Computed values

- Na₂NiO₂ in Immm, no. 71, +1% uniaxial strain along [100]: r2SCAN energy relative to the unstrained cell 0.928 meV/atom, uniaxial stress, positive in tension 2.439 GPa
- ordered Sn₀.₅Ge₀.₅S in Cmc2₁, no. 36: LDA mean electron mass 0.31 electron masses
- HfOHCl in Pmm2, no. 25: LDA density of states within about 0.2 eV of the Fermi level 0.609 states/eV per atom, mean Fermi velocity 2.565 10⁵ m/s
- Ba₂ZrTiO₆ in P4mm, no. 99: PBE (remark: doubtful) mean electron mass 0.72 electron masses
- Pb₃Si₂C in I4̄m2, no. 119: SevenNet-l3i5 (machine-learned potential) volume 27 Å³ per atom
- TaWC in P3m1: PBEsol volume 13 Å³ per atom
- Zr3Al in Pm-3n, on the lattice of Nb3Al: PBEsol mean distance to the nearest neighbour 2.648 Å, mean distance from the Zr site to its 14 nearest neighbours 2.989 Å
- delta-MoN in P63mc, -2% biaxial strain in the (0001) plane: PBEsol strain normal to the (0001) plane 1.268 %
- WMo2S4TeSe, sheet, +3% biaxial strain in its plane: PBEsol calculated band gap 1.1 eV
- CaPd2As2 in I4/mmm, -3% biaxial strain in the (001) plane: rSCAN density of states within about 0.2 eV of the Fermi level 0.407 states/eV per atom, mean in-plane stress, positive in tension -3.760 GPa
- ordered Zr₀.₅Ti₀.₅N in P4/mmm, no. 123, +0.75% biaxial strain in the (100) plane: PBE volume 11 Å³ per atom
- Pb₂FeNbO₆ in Fm3̄m, no. 225, spins alternating (111) planes: PBE largest spin moment on one atom 4.021 μB [experiment: PbFe0.5Nb0.5O3 (alloy, rhombohedral perovskite, R3): ordered moment = 0.8 μB (polycrystal, for Fe, 77 K, neutron diffraction)]